{"compound": "P13C2", "space_group": "R-3m", "method": "PET-MAD-S 1.6 (machine-learned potential)", "heat of formation [eV per atom]": 0.77}
{"compound": "Nb2VSe4Te2", "space_group": "P3m1", "method": "r²SCAN+D3(BJ)", "remark": "doubtful: it includes the strain energy of another functional's geometry", "heat of formation [eV per atom]": -0.77}
{"compound": "VPdPt intermetallic", "space_group": "Fmm2", "method": "r2SCAN meta-GGA", "heat of formation [eV per atom]": -0.46}
{"compound": "VPt", "space_group": "P4/nmm", "method": "MS2", "remark": "doubtful: it includes the strain energy of another functional's geometry", "heat of formation [eV per atom]": -0.44}